Computed values

PbSnO₂ (space group P4/nmm, No. 129), two-dimensional structure, 5 layers thick
functional: PBE+D3(BJ)
cleaving energy: 0.48 J/m²

MoSeTe (space group P6₃mc, No. 186), two-dimensional structure, 2 layers thick
functional: PBE+D3(BJ)
cleaving energy: 0.66 J/m²

molybdic anhydride-II (space group P2₁/m, No. 11), two-dimensional structure, 2 layers thick
functional: rev-vdW-DF2
cleaving energy: 0.28 J/m²

Hf₃Zr₂S₉Se (space group Cm, No. 8), two-dimensional structure, 1 layer thick
functional: rVV10
cleaving energy: 0.36 J/m²

ZrSSe (space group P3m1, No. 156), two-dimensional structure, 1 layer thick
functional: rev-vdW-DF2
cleaving energy: 0.32 J/m²

CdI2-type hafnium(IV) selenide, two-dimensional structure, 1 layer thick
functional: PBE+D3(BJ)
cleaving energy: 0.43 J/m²

2H-niobium(IV) selenide (space group P6₃/mmc, No. 194), two-dimensional structure, 1 layer thick
functional: LDA
cleaving energy: 0.36 J/m²

graphite (carbon) (space group P6₃/mmc, No. 194), two-dimensional structure, 1 layer thick
functional: LDA
cleaving energy: 0.16 J/m²